Task: estimate the PET-MAD-S 1.6+D3(BJ) (machine-learned potential) result for ordered InGaSe₂.₅Te₀.₅ (Cm).
Answer: volume per atom 26.7 Å³/atom

Q: What does GGA-PBEsol give for Ti substituting for Sc (next to 3 As, 3 Ga and 2 Sc) in Sc10Ga3As3 (P-62m) (10% Ti) (remark: doubtful: the average over energy may be far from the value at the Fermi level itself, and can even change the other way)?
A: The N(E) within ~0.4 eV of EF is 0.821 states/eV per atom.

Task: estimate the r2SCAN meta-GGA result for a (010)-oriented surface of Co-Pt-Ni compound Co₂Pt₆Ni (Fmmm) (11.2 Å slab).
Answer: electron work function 5.35 eV

Q: What does GGA-PBEsol give for a substitutional Ce impurity at the La site (site 2 of 2) in CaLa₂ZrO₆ (calcium lanthanum zirconium oxide) (R3) (site fraction 1/6)?
A: The total spin moment ms of the cell is 1 Bohr magnetons and the largest on-site spin moment is 0.931 Bohr magnetons.